Relaxed structures from a DFT study of Al on Zr's site near the interface of amorphous ZrO2 on amorphous Al2O3

They can include metastable forms and reference structures, such as a clean host or a free molecule. Learned potentials proposed many of the starting structures, and made any amorphous part.

A periodic cell (Al53O158Zr39, charge +2, net moment 1 μB), relaxed in r2SCAN:
250
Lattice="11 0 0 0 11 0 0 0 23.5601" pbc="T T T"
O 0.718 4.497 0.105
Zr 0.015 6.517 0.165
Zr 1.126 9.461 0.305
Zr 4.615 2.236 0.446
O 2.326 0.133 0.515
O 9.616 3.063 0.516
O 3.839 5.353 0.502
O 6.955 7.178 0.525
Zr 8.107 1.788 0.813
O 9.857 8.117 1.008
Zr 4.412 9.992 1.045
Zr 7.925 8.846 1.061
O 1.358 7.614 1.45
O 4.306 7.724 1.446
O 8.505 10.906 1.428
O 0.846 1.9 1.632
O 7.445 4.922 1.559
O 6.214 9.754 1.812
Zr 5.382 5.723 1.92
O 4.326 1.021 2.009
O 5.001 3.625 2.048
O 10.208 5.721 2.079
Zr 10.994 3.753 2.161
O 0.57 9.924 2.244
O 6.972 1.631 2.623
O 3.173 9.801 2.667
Zr 1.991 0.562 2.764
Zr 10.64 8.1 2.906
O 1.657 4.256 3.022
O 8.476 8.944 3.136
Zr 2.952 7.846 3.243
Zr 8.337 5.292 3.336
O 3.933 6.077 3.39
O 6.684 6.626 3.396
Zr 7.405 10.768 3.377
Zr 5.16 2.323 3.627
O 9.519 3.526 3.618
O 1.201 6.98 3.953
O 3.258 1.543 4.128
O 6.995 3.937 4.258
O 9.424 6.9 4.307
O 8.941 0.594 4.48
O 0.92 0.72 4.49
Zr 2.673 4.871 4.588
O 6.165 9.628 4.564
O 4.421 3.855 4.737
O 0.028 8.996 4.774
Zr 7.476 7.896 4.922
Zr 8.33 2.504 5.12
O 3.462 8.363 5.115
O 6.399 1.536 5.225
O 1.711 3.339 5.629
Zr 10.437 10.683 5.572
Zr 0.042 7.081 5.761
O 7.513 6.001 5.853
O 8.725 9.201 5.912
Zr 2.329 1.397 5.983
Zr 5.85 4.724 6.018
O 1.597 5.803 6.118
Zr 4.767 9.426 6.185
O 4.16 0.401 6.351
O 10.092 2.184 6.394
O 10.108 5.386 6.529
O 4.142 5.864 6.505
O 6.42 8.279 6.692
O 7.641 3.482 6.777
O 1.341 10.813 6.783
O 4.819 3.202 7.2
Zr 0.596 4.06 7.191
Zr 5.796 1.377 7.415
O 0.937 8.011 7.355
O 7.838 0.681 7.507
Zr 2.805 6.857 7.643
O 10.014 10.398 7.648
Zr 8.376 5.277 7.744
Zr 7.841 9.455 7.738
O 1.572 2.335 7.938
O 3.618 8.767 7.956
O 5.838 10.322 8.016
O 6.329 5.282 8.071
Zr 9.562 1.464 8.23
O 8.776 7.346 8.193
O 1.508 5.372 8.5
Zr 0.887 9.8 8.456
O 9.849 3.853 8.63
O 4.007 1 9.004
Zr 4.943 4.17 8.998
O 6.159 2.422 9.228
O 3.946 6.127 9.421
O 0.13 0.688 9.521
Zr 4.343 10.001 9.562
O 8.507 9.524 9.719
Zr 2.188 1.733 9.814
O 3.114 3.667 9.857
O 2.248 10.398 9.929
O 8.215 5.68 9.991
O 1.975 7.513 10.009
O 8.99 1.967 10.069
Zr 9.461 7.523 10.114
O 5.898 8.483 10.128
O 0.105 8.75 10.101
Al 9.773 3.571 10.457
Zr 1.933 5.331 10.466
O 0.688 3.651 10.595
O 5.718 10.925 10.894
O 5.536 4.133 11.044
O 8.344 4.641 11.041
O 10.778 6.157 11.011
Zr 4.724 7.11 11.047
Zr 5.505 1.902 11.068
O 3.692 8.833 11.35
Zr 7.267 9.67 11.311
Zr 10.176 0.762 11.438
O 3.598 1.667 11.499
Zr 1.575 8.965 11.64
O 1.171 1.437 11.836
O 8.562 7.969 11.829
O 8.222 0.328 12.022
O 9.987 2.799 12.144
Al 6.742 4.788 12.074
O 3.173 6.085 12.067
O 6.368 6.515 12.147
O 10.951 10.056 12.345
Al 0.746 3.173 12.363
O 6.511 2.191 12.84
Al 10.798 6.25 12.792
Al 2.684 1.268 12.962
O 1.123 7.471 13.041
O 0.721 4.799 13.151
Al 7.579 7.334 13.218
O 6.854 9.06 13.25
O 2.138 10.479 13.376
Al 8.159 1.423 13.484
O 2.134 2.913 13.544
O 9.137 6.091 13.562
O 4.239 0.707 13.846
O 9.888 0.831 13.814
Al 2.773 6.644 13.755
O 6.868 4.639 13.853
O 3.556 8.232 14.145
Al 0.33 10.698 14.071
Al 5.642 1.617 14.334
Al 8.557 4.587 14.423
Al 3.597 10.046 14.437
O 8.689 2.852 14.485
O 4.506 5.927 14.506
O 7.048 0.559 14.668
Al 1.553 4.109 14.825
Al 6.845 9.819 14.849
O 6.848 7.217 14.952
O 0.873 1.193 15.108
Al 10.266 2.131 15.123
Al 5.58 4.726 15.163
O 2.043 5.834 15.22
Al 4.938 7.581 15.162
O 5.316 2.958 15.435
O 5.202 9.509 15.443
O 10.789 9.674 15.402
O 10.811 3.912 15.459
O 8.197 9.234 15.828
O 3.023 10.76 15.952
O 8.453 5.246 16.067
Al 2.206 1.328 16.243
O 2.379 3.188 16.16
Al 8.198 7.41 16.171
O 9.977 7.128 16.365
O 9.632 1.239 16.506
Al 9.328 10.442 16.559
Al 10.274 5.242 16.67
Al 0.078 8.491 16.685
O 4.339 7.357 16.821
O 5.89 4.933 17.001
Al 2.307 6.287 16.97
O 5.266 0.817 17.206
Al 5.507 2.489 17.217
Al 4.349 10.349 17.156
O 1.654 7.958 17.32
O 7.255 2.878 17.517
Al 7.635 4.672 17.558
O 0.744 5.569 17.552
O 7.358 7.21 17.718
Al 8.495 1.671 17.755
O 10.344 9.705 17.827
O 8.012 10.992 17.81
O 2.476 1.546 17.942
Al 2.547 3.392 17.949
Al 5.603 7.665 18.002
O 9.613 4.398 18.144
O 3.189 5.198 18.059
O 5.552 9.403 18.188
O 3.006 10.092 18.406
O 4.409 3.177 18.5
Al 4.893 4.989 18.579
Al 2.145 8.681 18.872
Al 6.926 10.228 18.923
O 1.171 3.566 19.117
Al 0.163 5.064 19.235
O 9.122 2.06 19.324
O 7.622 5.129 19.282
O 5.312 6.587 19.333
Al 10.681 10.387 19.438
Al 2.658 0.523 19.454
Al 8.027 6.974 19.477
O 0.833 0.652 19.739
O 9.755 6.866 19.664
O 7.684 8.849 19.716
Al 8.826 3.839 19.796
O 0.691 8.999 19.845
O 1.115 6.237 20.232
O 3.045 7.922 20.163
O 6.677 0.438 20.262
Al 0.963 2.334 20.376
O 5.319 4.414 20.394
O 2.723 2.025 20.462
Al 3.952 3.229 20.586
Al 0.014 7.572 20.62
O 9.425 10.777 20.586
Al 8.251 1.275 20.72
O 10.275 4.22 20.744
O 3.709 10.659 20.78
Al 2.691 6.316 21.024
O 7.839 3.036 21.068
Al 5.744 6.045 21.113
O 7.269 6.958 21.18
Al 5.254 0.3 21.449
O 2.967 4.541 21.362
Al 7.217 8.691 21.406
Al 3.947 8.914 21.353
O 5.037 2.221 21.596
O 5.64 9.378 21.665
Al 6.363 3.433 21.837
O 4.371 6.937 21.889
O 0.421 2.386 22.089
O 0.084 8.082 22.33
Al 9.472 10.604 22.343
O 8.414 0.994 22.499
O 6.378 5.044 22.534
Al 10.328 3.831 22.55
O 8.332 9.281 22.624
O 2.015 6.396 22.747
O 9.38 5.48 22.929
O 3.142 8.881 23.044
Al 2.492 4.539 23.13
O 0.024 10.935 23.058
O 5.099 0.342 23.238
O 2.745 2.765 23.441
Al 1.262 1.517 23.459
O 6.551 2.699 23.513
Al 7.708 5.683 23.49
Al 3.523 7.075 23.516

A periodic cell (Al53O158Zr39, charge +3), relaxed in r2SCAN:
250
Lattice="11 0 0 0 11 0 0 0 23.5601" pbc="T T T"
O 0.734 4.482 0.111
Zr 0.019 6.496 0.157
Zr 1.154 9.443 0.258
Zr 4.627 2.205 0.408
O 2.348 0.12 0.5
O 9.625 3.053 0.512
O 3.839 5.34 0.508
O 6.927 7.184 0.51
Zr 8.126 1.772 0.788
O 9.812 8.044 1.01
Zr 7.919 8.842 1.063
Zr 4.43 9.978 1.058
O 1.344 7.62 1.43
O 8.522 10.89 1.425
O 7.452 4.933 1.527
O 4.301 7.698 1.469
O 0.857 1.879 1.604
O 6.221 9.75 1.84
Zr 5.393 5.716 1.91
O 4.366 0.992 1.984
O 5.025 3.604 2.027
O 10.243 5.681 2.072
Zr 0.012 3.727 2.159
O 0.562 9.932 2.197
O 7.011 1.619 2.596
Zr 1.985 0.529 2.713
O 3.176 9.774 2.687
Zr 10.662 8.111 2.866
O 8.49 8.953 3.143
O 1.613 4.117 3.207
Zr 8.36 5.282 3.287
Zr 2.976 7.815 3.284
O 3.926 6.022 3.407
O 6.697 6.616 3.386
Zr 7.448 10.772 3.39
Zr 5.227 2.298 3.567
O 9.53 3.505 3.585
O 1.2 6.995 3.924
O 3.287 1.522 4.055
O 7.041 3.931 4.245
O 9.423 6.896 4.267
O 9.014 0.587 4.481
O 0.985 0.687 4.496
O 6.19 9.608 4.57
O 4.485 3.78 4.725
Zr 2.74 4.798 4.655
O 0.062 8.992 4.74
Zr 7.492 7.887 4.917
Zr 8.398 2.509 5.126
O 6.504 1.485 5.176
O 3.499 8.293 5.19
Zr 10.489 10.649 5.55
Zr 0.013 7.059 5.713
Zr 2.485 1.349 5.88
O 7.483 6.018 5.866
O 8.779 9.159 5.92
O 1.962 3.288 5.964
Zr 5.89 4.671 5.989
O 1.551 5.768 6.068
Zr 4.831 9.428 6.195
O 4.3 0.406 6.276
O 10.103 2.31 6.38
O 4.104 5.774 6.449
O 10.047 5.378 6.469
O 6.464 8.312 6.728
O 7.573 3.455 6.775
O 1.451 10.874 6.839
O 4.864 3.148 7.176
Zr 0.496 4.095 7.221
O 0.95 8.004 7.29
Zr 5.968 1.396 7.356
O 7.992 0.674 7.505
Zr 2.812 6.847 7.519
O 10.148 10.338 7.618
Zr 7.923 9.497 7.743
Zr 8.326 5.311 7.762
O 3.522 8.826 7.978
O 5.881 10.377 8.029
O 6.272 5.283 8.074
Zr 9.878 1.395 8.234
O 8.775 7.329 8.212
O 0.945 2.346 8.255
Zr 1.09 9.743 8.416
O 1.432 5.492 8.477
O 9.809 4.129 8.706
O 3.811 0.984 8.921
Zr 4.903 4.124 8.961
O 6.111 2.382 9.254
O 3.813 6.195 9.374
O 0.139 0.383 9.643
Zr 4.341 10.034 9.57
O 3.033 3.678 9.71
O 8.613 9.486 9.748
Zr 2.127 1.71 9.849
O 9.184 2.002 9.98
O 8.079 5.703 10.048
O 1.601 7.743 10.022
Zr 9.391 7.43 10.144
O 0.318 8.458 10.105
O 5.933 8.497 10.104
O 2.28 10.361 10.051
Zr 1.893 5.347 10.408
Al 9.789 3.655 10.472
O 0.705 3.7 10.665
O 5.693 10.95 10.889
O 5.469 4.163 11.03
O 10.706 6.097 11.044
Zr 4.735 7.102 10.991
Zr 5.511 1.928 11.123
O 8.27 4.639 11.062
O 3.736 8.802 11.331
Zr 7.272 9.684 11.289
Zr 10.166 0.778 11.462
O 3.587 1.746 11.493
O 8.54 7.974 11.838
Zr 1.661 9.037 11.81
O 1.156 1.468 11.868
O 8.187 0.395 11.978
O 3.111 6.139 12.006
O 9.956 2.838 12.149
Al 6.678 4.792 12.094
O 6.331 6.526 12.158
Al 0.719 3.212 12.409
O 10.958 10.055 12.354
Al 10.766 6.257 12.829
O 6.505 2.249 12.87
Al 2.69 1.331 12.974
O 1.088 7.481 13.056
O 0.673 4.816 13.227
Al 7.546 7.346 13.224
O 6.858 9.094 13.226
O 2.148 10.517 13.388
Al 8.15 1.46 13.481
O 2.131 2.956 13.561
O 9.097 6.115 13.576
Al 2.771 6.635 13.748
O 4.242 0.74 13.832
O 9.871 0.85 13.802
O 6.83 4.664 13.87
O 3.519 8.259 14.119
Al 0.306 10.73 14.092
Al 5.638 1.638 14.371
Al 8.519 4.608 14.429
Al 3.613 10.077 14.449
O 8.677 2.876 14.494
O 4.479 5.95 14.478
O 7.047 0.574 14.653
Al 6.844 9.832 14.838
Al 1.533 4.13 14.859
O 6.819 7.246 14.947
O 0.859 1.213 15.107
Al 10.248 2.155 15.141
Al 4.914 7.607 15.146
Al 5.546 4.753 15.176
O 2.041 5.85 15.231
O 5.29 2.988 15.443
O 5.19 9.525 15.413
O 10.782 9.684 15.402
O 10.803 3.908 15.502
O 8.188 9.239 15.817
O 3.015 10.78 15.951
O 8.434 5.268 16.071
O 2.372 3.197 16.172
Al 8.188 7.412 16.165
Al 2.192 1.343 16.253
O 9.971 7.136 16.356
O 9.611 1.237 16.499
Al 9.312 10.441 16.564
Al 10.261 5.254 16.681
Al 0.073 8.496 16.683
O 4.337 7.372 16.808
O 5.874 4.949 17.006
Al 2.294 6.298 16.98
O 5.26 0.835 17.149
Al 5.492 2.507 17.219
Al 4.339 10.368 17.163
O 1.65 7.971 17.318
O 7.242 2.888 17.515
Al 7.622 4.683 17.562
O 0.732 5.585 17.562
O 7.356 7.212 17.715
Al 8.476 1.671 17.752
O 10.335 9.704 17.824
O 7.999 10.99 17.807
O 2.471 1.551 17.95
Al 2.539 3.4 17.958
Al 5.601 7.67 17.994
O 9.597 4.405 18.145
O 3.182 5.21 18.066
O 5.553 9.414 18.173
O 3.005 10.099 18.407
O 4.397 3.181 18.505
Al 4.884 4.998 18.588
Al 2.145 8.686 18.872
Al 6.931 10.213 18.928
O 1.162 3.575 19.116
Al 0.151 5.074 19.243
O 9.118 2.056 19.314
O 7.612 5.13 19.288
O 5.315 6.597 19.333
Al 10.68 10.386 19.429
Al 2.648 0.524 19.462
Al 8.026 6.966 19.478
O 0.825 0.654 19.736
O 9.757 6.858 19.665
O 7.681 8.831 19.718
Al 8.82 3.834 19.791
O 0.69 9.002 19.843
O 1.109 6.236 20.245
O 3.043 7.917 20.16
O 6.676 0.433 20.254
Al 0.954 2.338 20.368
O 5.316 4.412 20.388
O 2.715 2.025 20.466
Al 3.949 3.224 20.581
Al 0.013 7.575 20.619
O 9.417 10.762 20.572
Al 8.252 1.267 20.709
O 10.27 4.212 20.741
O 3.702 10.65 20.783
Al 2.69 6.312 21.022
O 7.836 3.025 21.06
Al 5.744 6.041 21.109
O 7.28 6.944 21.196
Al 3.954 8.9 21.348
Al 5.256 0.282 21.436
O 2.968 4.538 21.355
Al 7.223 8.679 21.411
O 5.034 2.212 21.595
O 5.645 9.366 21.643
Al 6.363 3.426 21.828
O 4.372 6.931 21.887
O 0.421 2.385 22.081
O 0.091 8.089 22.332
Al 9.485 10.589 22.327
O 8.431 0.981 22.485
Al 10.329 3.821 22.546
O 6.366 5.034 22.53
O 8.338 9.274 22.626
O 2.02 6.39 22.748
O 9.384 5.472 22.921
O 3.163 8.867 23.048
O 0.048 10.925 23.027
Al 2.501 4.527 23.119
O 5.116 0.31 23.225
Al 1.272 1.504 23.431
O 2.756 2.752 23.429
O 6.562 2.683 23.5
Al 7.702 5.705 23.452
Al 3.53 7.061 23.519

A periodic cell (Al53O158Zr39, charge +2, net moment 1 μB), relaxed in r2SCAN:
250
Lattice="11 0 0 0 11 0 0 0 23.5601" pbc="T T T"
O 0.718 4.456 0.053
Zr 0.032 6.482 0.142
Zr 1.149 9.424 0.248
Zr 4.618 2.196 0.429
O 2.366 0.096 0.471
O 9.613 3.039 0.473
O 3.868 5.324 0.498
O 6.924 7.123 0.507
Zr 8.105 1.762 0.773
O 9.846 8.051 0.995
Zr 7.935 8.787 1.017
Zr 4.413 9.956 1.022
O 8.47 10.858 1.343
O 1.352 7.603 1.401
O 7.497 4.908 1.541
O 4.318 7.701 1.452
O 0.84 1.84 1.562
O 6.212 9.69 1.78
Zr 5.465 5.718 1.88
O 4.346 0.992 1.998
O 5.027 3.622 2.049
Zr 0.022 3.692 2.065
O 10.253 5.67 2.053
O 0.601 9.925 2.167
O 7.004 1.623 2.616
Zr 2.045 0.556 2.701
O 3.223 9.78 2.717
O 1.748 4.184 2.842
Zr 10.719 8.102 2.863
O 8.501 8.919 3.083
Zr 8.446 5.311 3.308
Zr 3.101 7.837 3.326
Zr 7.393 10.705 3.298
O 4.059 6.058 3.403
O 6.789 6.627 3.375
O 9.579 3.494 3.54
Zr 5.213 2.357 3.623
O 1.353 6.925 3.877
O 3.312 1.616 4.093
O 7.072 3.927 4.206
O 8.983 0.542 4.253
O 9.567 6.926 4.281
O 0.983 0.723 4.38
Zr 2.733 4.763 4.413
O 6.177 9.604 4.542
O 0.17 8.994 4.714
O 4.532 3.897 4.832
Zr 8.417 2.416 4.935
Zr 7.608 7.885 4.896
O 6.439 1.558 5.218
O 3.597 8.216 5.27
O 1.715 3.362 5.54
Zr 10.449 10.723 5.495
Zr 0.351 7.154 5.716
O 7.729 5.983 5.802
O 8.77 9.32 5.779
Zr 2.349 1.395 5.913
Zr 6.16 4.647 6.032
O 10.126 1.814 6.147
O 2.02 5.876 6.062
Zr 4.898 9.437 6.22
O 4.206 0.422 6.389
O 10.488 5.473 6.447
O 8.009 3.458 6.658
O 6.559 8.284 6.672
O 1.357 10.816 6.654
O 4.585 5.775 7.016
O 5.225 3.276 7.317
Zr 0.97 4.195 7.253
Zr 5.891 1.367 7.365
O 1.136 8.073 7.362
O 7.869 0.714 7.456
Zr 3.079 6.937 7.634
O 10.045 10.419 7.57
Zr 8.817 5.272 7.688
Zr 7.975 9.518 7.666
O 1.822 2.343 7.836
Zr 9.547 1.718 8.047
O 3.766 8.824 8.012
O 5.935 10.318 8.014
O 9.004 7.449 8.069
O 10.237 3.659 8.223
O 6.886 5.223 8.189
Zr 0.869 9.892 8.377
O 1.728 5.587 8.543
Zr 5.164 4.6 8.934
O 4.454 1.281 9.103
O 6.722 2.422 9.292
O 10.837 0.927 9.46
Zr 4.374 10.212 9.549
O 2.311 10.802 9.514
O 8.132 2.674 9.604
O 3.435 3.718 9.625
O 4.141 6.287 9.584
O 8.518 9.573 9.667
Zr 2.262 1.96 9.807
O 9.152 5.438 9.84
Zr 9.54 7.594 10.017
O 0.152 8.932 10.098
O 5.728 8.607 10.264
Zr 2.298 5.316 10.51
O 2.26 7.441 10.601
O 1.211 3.639 10.658
Al 8.887 3.944 10.805
O 5.741 0.035 10.945
Zr 5.446 2.019 11.015
O 5.654 4.162 10.951
O 10.914 6.388 11.166
Zr 7.242 9.712 11.232
Zr 4.386 7.498 11.291
Zr 10.201 0.608 11.379
O 3.539 9.373 11.41
O 3.539 1.771 11.505
O 9.948 2.752 11.578
O 8.337 7.843 11.567
O 8.202 0.505 11.83
O 1.104 1.344 11.798
Zr 1.496 8.911 11.786
Al 0.605 3.162 12.241
O 8.057 4.538 12.205
Al 6.337 4.908 12.346
O 3.259 5.816 12.28
O 6.054 6.654 12.304
O 10.797 9.965 12.439
Al 2.583 1.264 12.939
O 6.341 2.19 12.854
Al 10.702 6.272 12.986
Al 7.506 7.402 13.141
O 0.305 4.653 13.222
O 1.101 7.4 13.205
O 7.02 9.172 13.2
Al 8.067 1.46 13.401
O 2.011 10.458 13.436
O 1.95 2.886 13.507
O 9.866 0.919 13.696
O 9.022 6.382 13.696
O 4.116 0.714 13.835
Al 2.764 6.519 13.866
O 3.607 8.18 13.948
O 6.5 4.645 14.089
Al 8.296 4.622 14.139
Al 0.234 10.708 14.116
Al 5.543 1.59 14.342
O 8.652 2.903 14.331
Al 3.547 10.043 14.403
O 6.995 0.56 14.623
O 4.306 5.894 14.739
Al 1.399 3.99 14.845
Al 6.827 9.803 14.839
O 6.736 7.314 14.896
Al 10.159 2.139 15.1
O 0.77 1.15 15.168
O 1.847 5.734 15.223
Al 4.915 7.576 15.152
Al 5.312 4.624 15.363
O 5.146 9.532 15.357
O 10.683 9.646 15.401
O 5.153 2.828 15.561
O 10.77 3.779 15.597
O 8.129 9.196 15.855
O 8.359 5.199 15.957
O 2.985 10.701 15.957
O 2.345 3.123 16.145
Al 8.145 7.316 16.073
Al 2.143 1.263 16.249
O 9.473 1.2 16.417
O 9.919 7.073 16.361
Al 10.149 5.164 16.629
Al 9.244 10.402 16.572
Al 10.989 8.448 16.675
O 4.311 7.471 16.811
Al 2.117 6.186 16.968
O 5.79 4.913 17.077
Al 4.297 10.238 17.168
Al 5.424 2.37 17.317
O 1.573 7.889 17.295
O 5.213 0.701 17.388
O 7.156 2.844 17.545
Al 7.569 4.662 17.518
O 0.602 5.506 17.576
Al 8.425 1.652 17.733
O 7.334 7.117 17.67
O 10.291 9.675 17.819
O 7.965 10.968 17.823
O 2.421 1.493 17.945
Al 2.472 3.336 17.938
O 3.116 5.162 18.012
Al 5.593 7.604 17.982
O 9.468 4.335 18.095
O 5.522 9.329 18.202
O 2.946 10.021 18.405
O 4.313 3.137 18.555
Al 4.809 4.955 18.614
Al 2.098 8.601 18.849
Al 6.869 10.193 18.904
O 1.104 3.524 19.112
O 9.096 2.009 19.293
Al 0.072 5.03 19.25
O 7.548 5.099 19.279
O 5.253 6.554 19.332
Al 2.63 0.457 19.449
Al 8.005 6.92 19.439
Al 10.645 10.331 19.422
O 9.736 6.778 19.645
O 0.804 0.582 19.735
O 7.668 8.8 19.668
Al 8.739 3.787 19.751
O 0.642 8.931 19.815
O 2.995 7.868 20.163
O 6.654 0.382 20.268
Al 0.926 2.267 20.344
O 1.076 6.17 20.252
O 5.275 4.375 20.405
O 2.68 1.958 20.47
Al 3.906 3.169 20.572
Al 10.98 7.515 20.607
O 9.395 10.726 20.571
Al 8.228 1.223 20.687
O 10.187 4.177 20.708
O 3.697 10.6 20.769
O 7.769 2.969 21.016
Al 2.663 6.27 21.022
Al 5.738 6.011 21.093
O 7.261 6.928 21.162
Al 3.947 8.849 21.327
Al 5.237 0.249 21.438
O 2.939 4.496 21.351
Al 7.216 8.662 21.363
O 4.999 2.175 21.595
O 5.634 9.33 21.654
Al 6.321 3.398 21.805
O 4.365 6.903 21.876
O 0.403 2.358 22.054
O 0.083 8.046 22.31
Al 9.469 10.575 22.325
O 8.425 0.975 22.469
Al 10.316 3.803 22.5
O 6.383 5.006 22.513
O 8.338 9.235 22.589
O 2.028 6.36 22.752
O 9.39 5.458 22.898
O 3.16 8.839 23.036
O 0.045 10.904 23.002
Al 2.507 4.506 23.125
O 5.122 0.303 23.231
Al 1.268 1.467 23.396
O 2.751 2.73 23.43
Al 7.721 5.649 23.45
O 6.544 2.673 23.494
Al 3.535 7.04 23.517
